r2SCAN+rVV10 predicts that Cl9 Cu2 Rb3 Sr1 [#164] has an energy of formation of -1.80 eV per atom. r2SCAN+rVV10 predicts that C12H11NO2S [P-1] has an energy of formation of -0.03 eV per atom. r2SCAN+rVV10 gives Bi2 Mg1 Rb2 Zn1 [#72] an energy of formation of -0.47 eV per atom. r2SCAN+U gives SrCu2GaF8 [P-1] an energy of formation of -2.65 eV per atom. r2SCAN predicts that Pt2 Sn1 Tm1 [#194] has an energy of formation of -1.11 eV per atom. r2SCAN+rVV10 predicts that Bi2 In2 Sr1 [#194] has an energy of formation of -0.47 eV per atom. r2SCAN predicts that Na2ScInSi4O12 [C2] has an energy of formation of -2.90 eV per atom. r2SCAN predicts that Au1 Pd8 [#139] has an energy of formation of -0.02 eV per atom. r2SCAN+rVV10 predicts that F10 Sb1 Ta1 [#2] has an energy of formation of -2.96 eV per atom. r2SCAN+U gives Ba1 F8 Pu2 [#2] an energy of formation of -4.19 eV per atom. r2SCAN gives CsGdTe3O8 [R-3] an energy of formation of -1.79 eV per atom. r2SCAN predicts that Sr2GdTaO6 (strontium gadolinium tantalate) [#12] has an energy of formation of -3.41 eV per atom. r2SCAN gives Au1 Ge1 La1 Zn2 [#44] an energy of formation of -0.61 eV per atom. r2SCAN gives Fe5 Pt3 [#65] an energy of formation of -0.24 eV per atom. r2SCAN gives I1 Nd1 O9 V2 [#57] an energy of formation of -2.24 eV per atom. r2SCAN predicts that Ac1 Ag2 B1 S4 [#23] has an energy of formation of -1.02 eV per atom.